DFT results

Compound  Symmetry  System  Functional  Remark  Classical electron capture barrier at charge 0 from the configuration coordinate diagram [eV]  Marcus barrier for electron capture in charge state 0 [eV]
monoclinic HfO2  P21/c  interstitial Au, net spin 1 μB at charge 0 and 0 μB at charge -1  DD-r2SCAN  one charge is never the lowest (negative U); one vibration describes it poorly; such barriers missed their lab check, and real ones can be far lower  1.06  0.21